a-SiO₂ (4.1 OH/nm²), reaction O-[C4H12NSi]* + Ru(acac)3 → O-Ru(acac)2* + [C4H12NSi]acac (Ru(acac)3 = tris(acetylacetonato)ruthenium) at a full inhibitor layer of bis(dimethylamino)dimethylsilane (bound by SiMe2(NMe2)2 + H* → SiC4H12N* + C2H7N; 2.1 per nm²), less one molecule per cell,, in-plane cell area 1.45 nm², pressure of the gas 10 Pa by transition-state theory on r²SCAN+rVV10 (remark: not checked against measurements; one patch of a glass that a learned potential made; the reference layer relaxed to a lower form; the slab has a lower form; with estimated vibrations) -> log10 of the attempt frequency for reaction from the adsorbed state in s⁻¹ at 250 °C 10.6, log k (base 10, k in s⁻¹) for the surface reaction from the adsorbed state at 250 °C -22.7
EtOH adsorbed on amorphous InGaZnO4 with 6.9 OH per nm², coverage 0.86 per nm², intact by HSE06-D3//r²SCAN+rVV10 (remark: not checked against measurements; one small patch, and a learned potential made the glass; the surface is metastable, as it has a lower form) -> Ead (negative values indicate attraction to the surface) -1.00 eV
gas-phase reaction La(triaz)3 → La(triaz)2 + triaz, triaz: 1,3-diisopropyltriazenido by a collision-limit estimate on r²SCAN-D4//PBE0-D3(BJ) (remark: not checked against measurements; the functionals disagree widely) -> log10 of the upper limit to the high-pressure-limit rate constant (s⁻¹) at 200 °C -22.4, log10 of the upper limit to the high-pressure-limit rate constant (s⁻¹) at 300 °C -14.7, log10 of the upper limit to the high-pressure-limit rate constant (s⁻¹) at 400 °C -9.2
bond scission of adsorbed AlH₃Br that gives AlH₂Br* and H* on molybdenum (110) by harmonic transition-state theory on r²SCAN+rVV10//rev-vdW-DF2 (remark: the same calculation in rev-vdW-DF2 missed its lab check on barriers; a bond is so stretched that an adsorbate may be little more than its pieces) -> log10 of the forward rate coefficient in s⁻¹ at 200 °C 12.2, log10 of the forward rate coefficient in s⁻¹ at 300 °C 12.3, log10 of the forward rate coefficient in s⁻¹ at 400 °C 12.4
second intermediate in the aqueous cleavage of the Ge-Si bond of Ge(OH)2F-SiH3 (a cluster model of SiGe) by water, 3 further explicit waters, in pure water, associative path; at this point: with the bond broken and a new group on the center by ωB97M-V/SMD//B3LYP-D4 -> IAO atomic charge at the Ge centre 1.84 e, IAO charge on the leaving Si -0.21 e
cubic BN, Ni interstitial defect, defect density 1e20 cm-3, +2 charge state, 2 unpaired spins, electron-phonon scattering not included by PBEsol (partly with r²SCAN force constants) + T-matrix and Boltzmann transport (remark: the same calculation in r2SCAN missed its lab check on dopants that give free carriers; the defect's scattering is probably a little low; leaves out scattering by the defect's spin or reorientation; rough, as a distortion around the defect is nearly unstable) -> lattice thermal conductivity at 300 K with a boundary scattering length of 20 nm 50.2 W/(m·K), lattice thermal conductivity at 300 K with a boundary scattering length of 100 nm 102 W/(m·K), lattice thermal conductivity at 300 K with a boundary scattering length of 1000 nm 154 W/(m·K)
gas-phase reaction e + NiHF → NiF + H⁺ + 2e by B2GP-PLYP-D3(BJ)//ωB97X-D3(BJ) (remark: not checked against measurements) -> thermodynamic threshold (T = 0 K) 15.93 eV
gas-phase reaction LaCp2(SMe) → LaCp2 + SMe by a collision-limit estimate on r²SCAN-D4//PBE0-D3(BJ) (remark: not checked against measurements) -> log10 of the upper limit to the high-pressure-limit rate constant (s⁻¹) at 200 °C -21.2, log10 of the upper limit to the high-pressure-limit rate constant (s⁻¹) at 300 °C -14.4, log10 of the upper limit to the high-pressure-limit rate constant (s⁻¹) at 400 °C -9.6
the reaction CH3C(CH)OH* → CH3C(C)OH* + H* on Ru(0001) by RPBE//rev-vdW-DF2 (remark: not checked against measurements) -> energy of reaction with all species adsorbed separately -0.64 eV
gaseous PtF3⁺, triplet, cation of: platinum trifluoride by ωB97X-D3(BJ) (remark: a ground state's spin is unsure) -> Pt Hirshfeld charge 1.14 e, lowest Hirshfeld partial charge on any F atom -0.05 e, maximum Hirshfeld partial charge among the F atoms -0.04 e, Hirshfeld atomic spin population of platinum 1.19, lowest Hirshfeld spin population (Nα − Nβ) on one F atom 0.13, highest Hirshfeld-partitioned spin population at a single F center 0.34
gas-phase negative ion formation via e⁻ + RuH₂Cl₂ → RuH₂Cl + Cl⁻ by PBE0-D3(BJ)//ωB97X-D3(BJ) (remark: not checked against measurements; a species has a lower, rearranged form) -> thermodynamic threshold (T = 0 K) 0.31 eV
Cu(111) + 1.1 H nm⁻² (terrace), etch step *Cu + *H → CuH(g) (the Cu is an adatom, and takes H from the terrace), 0.88 nm^2 surface supercell by transition-state theory on RPBE//r²SCAN+rVV10 (remark: not checked against measurements; a higher saddle may lie on the way; the products lie above the transition state) -> log10 of the rate constant for crossing the barrier (in s⁻¹) at 25 °C 8.8, log10 of the rate constant for crossing the barrier (in s⁻¹) at 250 °C 10.3, log10 of the rate constant for crossing the barrier (in s⁻¹) at 600 °C 11.1
interstitial H at the coincidence interface of B20 CoSi(001) with bcc Ta(110), area per solute 1.15 nm², surface cell ratio 6:15, relative rotation 1°, residual Ta strain 2.7% / -3.2% by RPBE (remark: not checked against measurements; an idealized interface, with no sites tried inside the Ta; the interface was relaxed in a higher electronic state) -> minimum segregation energy over all sites, referenced to an interstitial site in bulk CoSi (negative = attractive) -1.23 eV
InP, Ti on the In site, in the q = +1 charge state by r2SCAN meta-GGA -> on-site IFC of Ti (isotropic) 12.4 eV/Å²
wurtzite-structure GaN with 33.3% of its cation sites occupied by Sc, (0001) film, 0% biaxial strain, one Ga₃₂Sc₁₆N₄₈ SQS by r²SCAN+rVV10 -> mass per unit volume 5.124 g/cm3, effective polar phonon frequency normal to the c axis 540 cm⁻¹, effective polar phonon frequency parallel to c 468 cm⁻¹
wurtzite-structure AlN with 25% of its cation sites occupied by Sc, (0001) film, +1% biaxial strain, one Al₃₆Sc₁₂N₄₈ SQS by HSE06 on r²SCAN+rVV10 geometries (remark: this method missed its lab check) -> calculated band gap (counting any defect levels) 4.59 eV
wurtzite AlN (P63mc), P on Al's site, charge -1, spin 1/2, about Cs symmetry, nucleus: Al with 4 N at 1.87 to 1.90 Å, 5.81 Å from the atom with the most spin, mean of 2 alike by HSE06 hybrid DFT (remark: this charge is never the stable one; rough, as it's sensitive to the k-mesh; the isotropic part lacks core polarization) -> a_iso(²⁷Al) 6.60 MHz, ²⁷Al dipolar hyperfine coupling b (A∥ = a_iso + 2b) 0.22 MHz
gas-phase reaction HfCp(NMe2)3 → HfCpH(NMe2)2 + MeN=CH2 by CCSD(T)//PBE0-D3(BJ) (remark: not checked against measurements) -> ΔH^‡(298 K), single step 188.1 kJ mol⁻¹
gas-phase reaction N(CH3)3 → CH3N(CH2)CH3 + H by PBE0-D3(BJ) (remark: not checked against measurements) -> heat of reaction, ΔH, at 298 K 368.6 kJ mol⁻¹, ΔS at 298 K and 1 bar 132 J/(mol K)
the aqueous conversion of [FeCl3(H2O)2]⁻ (trigonal bipyramidal, quintet) to [FeCl3(H2O)]⁻ (tetrahedral, quintet), balanced by liquid water by LC-ωPBE-D3(BJ)/SMD//B3LYP-D4 with no outer waters (remark: not checked against measurements) -> standard Gibbs free energy change at 25 °C -10.8 kJ mol⁻¹
Pd substituting for one Al atom in the top layer of Al/Ni-terminated NiAl(110) by r²SCAN+rVV10 on rescaled rev-vdW-DF2 geometries (remark: the same calculation in rev-vdW-DF2 missed its lab check on pure metals) -> substitution energy E_sub (Pd on the Al site, elemental solid reference states) 1.12 eV, solute segregation energy (zero at the corresponding site 4.2 Å deep, negative where this site is more stable) 0.11 eV
oxidative attack of H₂O₂ on the Ge–S bond of the GeH₂(OH)–SGeH₃ cluster model of GeS₂ in water, with 3 extra water molecules treated explicitly, 1 mol L⁻¹ etchant, oxidation via a multistep mechanism by PBE0-D3(BJ)/SMD//B3LYP-D4 (remark: this method missed its lab check) -> TS4 free energy referenced to the infinitely separated reactants (Ge–S bond rupture and H transfer, 25 °C) -94.2 kJ mol⁻¹, Gibbs energy ΔG of the post-reactive complex relative to the reactants at infinite separation (25 °C) -155.4 kJ mol⁻¹
a free-standing (-101) film of 8 cation layers cut from monoclinic (P21/c) HfO2, with 1 H2O taken up on each face per 35 Å² cell by r²SCAN+rVV10 (remark: not checked against measurements) -> expansion (+) or contraction (−) of the 1–2 cation layer spacing relative to bulk (numbering starts at the outermost layer, both faces averaged) -5.8 %, expansion (+) or contraction (−) of the 2–3 cation layer spacing relative to bulk (numbering starts at the outermost layer, both faces averaged) 3.7 %, expansion (+) or contraction (−) of the 3–4 cation layer spacing relative to bulk (numbering starts at the outermost layer, both faces averaged) 0.4 %, expansion (+) or contraction (−) of the 4–5 cation layer spacing relative to bulk (numbering starts at the outermost layer, both faces averaged) -0.1 %
polar orthorhombic (Pca21) ZrO2 with Ta on 6.25% of the cation sites and N on 3.12% of the anion sites, stress-free, one quasi-random Zr30Ta2O62N2 cell, single domain, axis 1 the long one and 3 along the polarization as counted from fluorite by r²SCAN+rVV10 (remark: not checked against measurements) -> stiffness coefficient C11 373 GPa, stiffness coefficient C22 392 GPa, stiffness coefficient C33 386 GPa, stiffness coefficient C23 129 GPa, stiffness coefficient C13 109 GPa, stiffness coefficient C12 142 GPa